formula; system; theory; remark; result
wurtzite ZnO with Ce on 2.08% of the cation sites and compensating vacancies on 2.08% of the cation sites; stress-free, one quasi-random Zn46CeO48 cell, single domain; DFT-HSE06; the same calculation in r2SCAN+rVV10 missed its lab check; "piezoelectric coefficient d33 9.6 pm/V; piezoelectric coefficient d31 -4.5 pm/V; piezoelectric coefficient d15 -9.5 pm/V; effective thin-film piezoelectric constant d33,f, clamped in plane, along c 5.53 pm/V"
Y/H co-substituted polar orthorhombic Hf₀.₅Zr₀.₅O₂, Y at 6.25% of the cation sublattice and H at 3.12% of the anion sublattice; no applied stress, random alloy modelled by one Hf₁₅Zr₁₅Y₂O₆₂H₂ SQS, single-domain, axis convention: 1 the longest axis, 3 parallel to P on the fluorite-referenced branch; DFT (LDA); not checked against measurements; "piezoelectric coefficient d33 -3.1 pm/V; piezoelectric coefficient d31 -0.5 pm/V; piezoelectric coefficient d32 -2.5 pm/V; piezoelectric coefficient d15 -1.2 pm/V; piezoelectric coefficient d24 8.0 pm/V; effective thin-film piezoelectric constant d33,f, clamped in plane, along c -4.12 pm/V"
Mg- and Nb-codoped o-Hf₀.₅Zr₀.₅O₂ (Pca2₁), Mg at 6.25% and Nb at 12.5% of the cation sublattice; no applied stress, random alloy modelled by one Hf₁₃Zr₁₃Nb₄Mg₂O₆₄ SQS, single-domain, axis convention: 1 the longest axis, 3 parallel to P on the fluorite-referenced branch; DFT-HSE06; not checked against measurements; "piezoelectric coefficient d33 -1.8 pm/V; piezoelectric coefficient d31 -9.0 pm/V; piezoelectric coefficient d32 -1.8 pm/V; piezoelectric coefficient d15 -6.0 pm/V; piezoelectric coefficient d24 7.1 pm/V; effective thin-film piezoelectric constant d33,f, clamped in plane, along c -4.04 pm/V"
Sr- and W-codoped o-Hf₀.₅Zr₀.₅O₂ (Pca2₁), Sr at 6.25% and W at 6.25% of the cation sublattice; no applied stress, random alloy modelled by one Hf₁₄Zr₁₄Sr₂W₂O₆₄ SQS, single-domain, axis convention: 1 the longest axis, 3 parallel to P on the fluorite-referenced branch; r²SCAN+rVV10; not checked against measurements; "piezoelectric coefficient d33 -3.1 pm/V; piezoelectric coefficient d31 -4.9 pm/V; piezoelectric coefficient d32 -2.1 pm/V; piezoelectric coefficient d15 -3.5 pm/V; piezoelectric coefficient d24 8.7 pm/V; effective thin-film piezoelectric constant d33,f, clamped in plane, along c -5.22 pm/V"
polar orthorhombic (Pca21) HfO2 with Ca on 3.12% of the cation sites and Ta on 6.25% of the cation sites; stress-free, one quasi-random Hf29Ta2CaO64 cell, single domain, axis 1 the long one and 3 along the polarization as counted from fluorite; DFT-r2SCAN; not checked against measurements; "piezoelectric coefficient d33 -1.5 pm/V; piezoelectric coefficient d31 -4.1 pm/V; piezoelectric coefficient d32 -1.7 pm/V; piezoelectric coefficient d15 -3.1 pm/V; piezoelectric coefficient d24 7.0 pm/V; effective thin-film piezoelectric constant d33,f, clamped in plane, along c -3.14 pm/V"
Al/H co-substituted polar orthorhombic Hf₀.₅Zr₀.₅O₂, Al at 3.12% of the cation sublattice and H at 1.56% of the anion sublattice; no applied stress, random alloy modelled by one Zr₁₆Hf₁₅AlO₆₃H SQS, single-domain, axis convention: 1 the longest axis, 3 parallel to P on the fluorite-referenced branch; DFT-r2SCAN; not checked against measurements; "piezoelectric coefficient d33 -2.2 pm/V; piezoelectric coefficient d31 -3.9 pm/V; piezoelectric coefficient d32 -2.2 pm/V; piezoelectric coefficient d15 -3.8 pm/V; piezoelectric coefficient d24 7.6 pm/V; effective thin-film piezoelectric constant d33,f, clamped in plane, along c -3.93 pm/V"